- bare Ir(111), surface Ir atom (bonded to 9 Ir, and to Xe of the adsorbate; level with the adsorbate-free surface's top heavy atom) beside reacted XeF2 (split into Xe (on Ir) and 2 × F (on Ir)), coverage 0.98 per nm²: RPBE ΔSCF on r²SCAN+rVV10 geometries (remark: its lab check passed, but had no case like this; other products may be lower) binding energy of the Ir 4f7/2 photoemission line (zero at the Fermi level, calibrated using one measured line) 60.36 eV, Ir 4f7/2 relative binding energy (substrate line set to zero) -0.45 eV